Simulation summary

Task: estimate the BEEF-vdW result for the (11-20) surface of Co2Cu2In3Sb3 (space group P3m1) (4.1 Å thick) (remark: doubtful: it includes the strain energy of another functional's geometry).
Answer: surface energy per unit area 0.59 J m-2

Q: What does HSE06 hybrid DFT give for Ni2Ba3O6 (space group I4/mmm)?
A: The computed E_g is 0.00 eV.

Task: estimate the DFT (PBEsol) result for a neutral Sn antisite on the Ag site (4-fold site) in Sn4CuAg3La2 (space group P-4m2) (30 atoms per supercell, pure elements as reference) (remark: doubtful).
Answer: formation enthalpy 0.66 eV

Q: What does PET-MAD-S 1.6 (machine-learned potential) give for Y4HfZrC6 (space group C2/m)?
A: The formation energy from the elements is -0.43 eV atom⁻¹.